Formula, Symmetry, Case, Method, Remark, Result
baddeleyite-type HfO2, -, "selenium substituting for oxygen, on the O site with 3 Hf neighbours at a mean 2.08 Å, net spin 0 μB at charge +4 and 1 μB at charge +3, in a metastable form at charge +4", HSE06, it has rearranged away from the named sites; one charge is never the lowest (negative U); such values missed their lab check, emission bandwidth at 0 K for electron capture by a center of charge +4 0.54 eV
4H-SiC, -, "chlorine–vacancy defect pair (Cl_{C}–V_{C}), on the hexagonal site of C and the hexagonal site of C, net spin 1 μB at charge +2 and 0 μB at charge +1, in a metastable form at charge +2", DD-r2SCAN, such values missed their lab check, emission bandwidth at 0 K for electron capture by a center of charge +2 0.40 eV; luminescence band width at 0 K for capture of a hole by the defect with charge +1 0.37 eV
beta-Si3N4, -, "antimony substituting for silicon, net spin 0 μB at charge -1 and 1 μB at charge -2", HSE06, it has rearranged away from the named sites; such values missed their lab check, luminescence band width at 0 K for capture of a hole by the defect with charge -2 0.55 eV
ordered Hf0.5Zr0.5O2, Pc, "platinum substituting for hafnium, net spin 1 μB at charge -1 and 0 μB at charge -2, in a metastable form at charge -2", HISS, one vibration describes it poorly; the host also self-traps holes; such values missed their lab check, luminescence band width at 0 K for capture of a hole by the defect with charge -2 0.49 eV
diamond cubic Si, Fd-3m, "substitutional indium impurity, net spin 1 μB at charge 0 and 0 μB at charge -1", DD-r2SCAN, depends on the cell's size; such values missed their lab check, emission bandwidth at 0 K for electron capture by a center of charge 0 0.08 eV; luminescence band width at 0 K for capture of a hole by the defect with charge -1 0.05 eV
α-quartz SiO2, P3221, "interstitial gold, net spin 1 μB at charge 0 and 0 μB at charge -1, in a metastable form at charge -1", HISS, one charge is never the lowest (negative U); such values missed their lab check, emission bandwidth at 0 K for electron capture by a center of charge 0 0.65 eV; luminescence band width at 0 K for capture of a hole by the defect with charge -1 0.61 eV
wurtzite GaN, -, "nitrogen antisite on the gallium site, net spin 1 μB at charge +3 and 0 μB at charge +2", DD-r2SCAN, such values missed their lab check, emission bandwidth at 0 K for electron capture by a center of charge +3 0.43 eV
Ge-I, -, "carbon–vacancy defect pair (C_{Ge}–V_{Ge}), net spin 1 μB at charge -1 and 2 μB at charge -2", HSE06, the spin is unsure; depends on the cell's size; such values missed their lab check, emission bandwidth at 0 K for electron capture by a center of charge -1 0.08 eV; luminescence band width at 0 K for capture of a hole by the defect with charge -2 0.05 eV